With r2SCAN+rVV10, we obtain for the (101) facet of C<sub>28</sub>H<sub>24</sub>CoN<sub>4</sub>O<sub>10</sub> (P-1) (outermost layer H, subsurface H<sub>2</sub>O (out of H<sub>3</sub>O), H<sub>2</sub>O (out of H<sub>2</sub>ON), CON (out of C<sub>2</sub>ON), C, CH (out of CH<sub>2</sub>O) and C, from the bulk band edges) a valence band maximum below the vacuum level of 5.11 eV.

With hybrid DFT (HSE06), we obtain for the (100) surface of double perovskite Ba2NiMoO6 (Fm-3m) (ending in half a plane of Ba over O, from the bulk band edges) a valence band maximum below the vacuum level of 4.49 eV.

Calculations on the (001) facet of ordered Cd<sub>0.5</sub>Zn<sub>0.5</sub>SnAs<sub>2</sub> (I-4) (outermost layer half a plane of As, subsurface CdSn, from the bulk band edges) with hybrid DFT (HSE06) yield a valence band maximum below the vacuum level of 5.22 eV.

With hybrid DFT (HSE06), we obtain for the (101) surface of WO3 (P4/nmm) (ending in half a plane of O over O, from the bulk band edges) a valence band maximum below the vacuum level of 9.50 eV.